[r²SCAN] Au2PdAl (Cmcm, No. 63): nearest neighbours (Pd–Al) = 2.52 Å, nearest neighbours (Au–Al) = 2.64 Å
[r²SCAN] MgTi4S8 (C2/m, No. 12): reflectance (450 nm) = 21 %, reflectance (550 nm) = 32 %, reflectance (633 nm) = 37 %, reflectance (650 nm) = 37 %
[HSE] Cs6Au2Br3Cl (C2/m, No. 12): calculated least direct gap = 3.88 eV, calculated band gap with spin-orbit coupling = 3.74 eV, calculated least direct gap with spin-orbit coupling = 3.84 eV
[r²SCAN] SrGeSeO6 (P312, No. 149): energy above hull = 112 meV/atom, cohesive energy = 4.54 eV/atom, density = 4.91 g/cm³